Calculated properties

| Compound | Case | Functional | Remark | Core-level N 1s binding-energy shift (relative to the perfect crystal) [eV] |
|---|---|---|---|---|
| AlN (aluminum nitride) | Ga at the Al position paired with Zr at the Al position, charge +1, atom: N with 2 Al at 1.90 Å, 1 Ga at 1.97 Å and 1 Zr at 2.06 Å, 2.0 Å from the defect | PBEsol ΔSCF on r2SCAN geometries | such values missed their lab check | 0.69 |